Q: What does ωB97M-V//ωB97X-D3(BJ) give for the gas-phase ion-pair formation e⁻ + MgCp2(OH2) → MgCp(OH2)⁺ + Cp⁻ + e⁻ (remark: not checked against measurements)?
A: The thermochemical threshold energy at 0 K is 6.57 eV.

Q: What does PBEsol on HSE06 geometries give for substitutional F on the O site adjacent to substitutional F on the O site in ferroelectric orthorhombic HfO2 (defect charge -1, S = 1/2, O positions (3 × Hf, d_avg = 2.10 Å) and (4 × Hf, d_avg = 2.18 Å), ~C1 point symmetry) (remark: this charge is never the stable one; the electron may be partly the host's own)?
A: The net spin on all the F atoms is 0.02 electrons, the net spin on all the Hf atoms is 0.69 electrons and the net spin on all the O atoms is 0.29 electrons.

Task: estimate the rev-vdW-DF2 result for F/Mo(100) (F coverage 1.3 atoms/nm², lowest-energy site).
Answer: vibrational frequency of F in the fixed host (lowest of three modes) 121 cm⁻¹, vibrational frequency of F in the fixed host (middle of three modes) 174 cm⁻¹ and vibrational frequency of F in the fixed host (highest of three modes) 388 cm⁻¹

Q: What does r2SCAN on HSE06 geometries give for substitutional P on the Si site adjacent to interstitial H in O4 Si1 Zr1 (I41/amd) (charge -1, spin 1/2, about C1 symmetry, nucleus: Zr with 8 O at 2.20 to 2.36 Å, with the most spin) (remark: hardly checked against measurements for such a metal; this charge is never the stable one; much of the isotropic part may be the PAW potential's error; the isotropic part is numerically unsure by about 3 MHz; the orbital term is left out, and may be large; the isotropic part lacks core polarization; in a test radical the isotropic part was over 25% off the all-electron value)?
A: The isotropic ⁹¹Zr hyperfine coupling a is 162 MHz.